Simulation summary

dissociation of adsorbed Al(N(CH3)2)2(Cp) into Al(N(CH3)2)2 and Cp, both adsorbed, on Al-terminated NiAl(100) / optB88-vdW//rev-vdW-DF2 (remark: the same calculation in rev-vdW-DF2 missed its lab check) / energy of the activated complex relative to the reactant in the gas phase -3.29 eV
CH3CH2I* → C2H5* + I* on Mo(110) precovered with 4.5 N(CH3)2/nm², 1.12 nm² cell / r2SCAN+rVV10//rev-vdW-DF2 (remark: the same calculation in rev-vdW-DF2 missed its lab check on clean surfaces' barriers; the layer rearranges into a higher form than its reference, and a lower one may exist; the barrier may be too low, as DFT didn't follow the whole path; any barrier to entering the layer is left out; the top lies below the separated reactants or products) / energy of the activated complex relative to the reactant in the gas phase -0.76 eV
reaction HI* → H* + I* on Ru(0001) precovered with 1.3 PhEt per nm², 1.59 nm² cell, PhEt: ethylbenzene / optB88-vdW//rev-vdW-DF2 (remark: the same calculation in rev-vdW-DF2 missed its lab check on clean surfaces' barriers; any barrier to entering the layer is left out) / energy of the activated complex relative to the reactant in the gas phase -0.57 eV
surface reaction Co(CH2CHCH2)(CO)3* → Co(CH2CHCH)(CO)3* + H* on silicon-terminated CoSi2(111) precovered with 2.7 N(CH3)2/nm², 1.49 nm² cell / optB88-vdW//rev-vdW-DF2 (remark: the same calculation in rev-vdW-DF2 missed its lab check on clean surfaces' barriers; any barrier to entering the layer is left out) / energy of the activated complex relative to the reactant in the gas phase -0.47 eV
reaction Rh(EtCp)(cod)* → Rh(cyclo[C(CHCH3)CHCHCHCH])(cod)* + H* on Rh(111) precovered with 7.6 O per nm², 1.57 nm² cell, cod: 1,5-cyclooctadiene / rev-vdW-DF2 (remark: this method missed its lab check on clean surfaces' barriers; the layer has a lower arrangement that the search missed; the layer rearranges into a higher form than its reference, and a lower one may exist; the search may have missed a lower arrangement of the layer; any barrier to entering the layer is left out) / energy of the activated complex relative to the reactant in the gas phase -0.56 eV
O loss from MoO2Br2* to give MoOBr2* and O* on the Si-terminated (112) facet of tetragonal-phase MoSi2 already carrying 5.6 I adatoms per nm², 1.24 nm² cell / r2SCAN+rVV10//rev-vdW-DF2 (remark: the same calculation in rev-vdW-DF2 missed its lab check on clean surfaces' barriers; the barrier may be too high, as the path starts above the reactants' lowest state; the surface itself rearranges; the layer rearranges into a higher form than its reference, and a lower one may exist; the search may have missed a lower arrangement of the layer) / energy of the activated complex relative to the reactant in the gas phase -1.46 eV / coverage-induced shift of the transition-state energy from its clean-surface value, both relative to the gas phase 1.86 eV
SiH2I2* → SiHI2* + H* on Si-terminated C54-TiSi2(111) with preadsorbed N(CH3)2 at 3.7 nm⁻², 1.36 nm² cell / RPBE//rev-vdW-DF2 / energy of the activated complex relative to the reactant in the gas phase 1.67 eV
elementary step AlH(CH3)2* → Al(CH3)2* + H* on the Al termination of Al3Ta(110) at 5.7 nm⁻² I precoverage, 1.4 nm² cell / rev-vdW-DF2 (remark: this method missed its lab check on clean surfaces' barriers; any barrier to entering the layer is left out) / energy of the activated complex relative to the reactant in the gas phase -1.08 eV
reaction Ir(EtCp)(chd)* → Ir(cyclo[CH2CHCHCHCHCH])(EtCp)* + H* on Ir(211) precovered with 1.6 (EtCp) per nm², 1.82 nm² cell, chd: 1,3-cyclohexadiene / rev-vdW-DF2 (remark: this method missed its lab check on clean surfaces' barriers) / energy of the activated complex relative to the reactant in the gas phase -2.72 eV
the reaction Ni(CO)4* → Ni(CO)3* + CO* on Ni-terminated δ-Ni2Si(100) (axes b < a < c) precovered with 5.7 CH3 per nm², 1.05 nm² cell / optB88-vdW//rev-vdW-DF2 (remark: the same calculation in rev-vdW-DF2 missed its lab check on clean surfaces' barriers; the layer rearranges into a higher form than its reference, and a lower one may exist; the saddle is mainly another motion than the bond's breaking) / energy of the activated complex relative to the reactant in the gas phase -1.21 eV
the reaction Cu(hfac)(cod)* → Cu(CF3C(O)CC(CF3)O)(cod)* + H* on Al-terminated θ-CuAl2(001) precovered with 13.7 H per nm², 1.83 nm² cell, cod: 1,5-cyclooctadiene, hfac: hexafluoroacetylacetonate / rev-vdW-DF2 (remark: this method missed its lab check on clean surfaces' barriers; the surface itself rearranges; the layer rearranges into a higher form than its reference, and a lower one may exist; may include a further rebuilding of the surface) / energy of the activated complex relative to the reactant in the gas phase -0.09 eV
SiI4* dissociation to SiI3* and I* on NiSi(010) with mixed Ni/Si termination (indexed with b < a < c) / RPBE//rev-vdW-DF2 (remark: it probably has a faster way to split; an earlier saddle may be higher; a reactant or product has no intact minimum) / energy of the activated complex relative to the reactant in the gas phase -0.67 eV
RuCl2(CO)3* → RuCl(CO)3* + Cl* over RuSi(110) in the CsCl structure type, Ru/Si-terminated, carrying 6.2 CH3/nm², 0.97 nm² cell / optB88-vdW//rev-vdW-DF2 (remark: the same calculation in rev-vdW-DF2 missed its lab check on clean surfaces' barriers; the barrier may be too high, as the path starts above the reactants' lowest state; the saddle has no imaginary mode on a rigid slab; the surface itself rearranges; the layer rearranges into a higher form than its reference, and a lower one may exist) / energy of the activated complex relative to the reactant in the gas phase -0.70 eV / coverage-induced shift of the transition-state energy from its clean-surface value, both relative to the gas phase 2.11 eV
reaction Ru(C6H6)(chd)* → Ru(cyclo[CCHCHCHCHCH])(chd)* + H* on Al-terminated RuAl(100) precovered with 1.2 chd per nm², 1.61 nm² cell, chd: 1,3-cyclohexadiene / rev-vdW-DF2 (remark: this method missed its lab check on clean surfaces' barriers; the barrier may be too low, as DFT didn't follow the whole path; any barrier to entering the layer is left out) / energy of the activated complex relative to the reactant in the gas phase -0.09 eV
elementary step Rh(CH2CHCH2)(CO)2* → Rh(CO)2* + CH2CHCH2* on the Al/Rh termination of RhAl(110) in the presence of 15.8 preadsorbed Rh atoms/nm², 1.01 nm² cell / optB88-vdW//rev-vdW-DF2 (remark: the same calculation in rev-vdW-DF2 missed its lab check on clean surfaces' barriers; the saddle is mainly another motion than the bond's breaking) / energy of the activated complex relative to the reactant in the gas phase -2.33 eV
reaction Co(iPr-dad)2* → Co(CH3CH(CH3)NCHCNCH(CH3)CH3)(iPr-dad)* + H* on Co/Si-terminated CoSi(100) precovered with 3.8 I per nm², 1.56 nm² cell, iPr-dad: 1,4-diisopropyl-1,4-diazabutadiene / r2SCAN+rVV10//rev-vdW-DF2 (remark: the same calculation in rev-vdW-DF2 missed its lab check on clean surfaces' barriers; the energy of spin polarization is rev-vdW-DF2's; the search may have missed a lower arrangement of the layer; any barrier to entering the layer is left out; the slab's lower magnetic state isn't used) / energy of the activated complex relative to the reactant in the gas phase -1.24 eV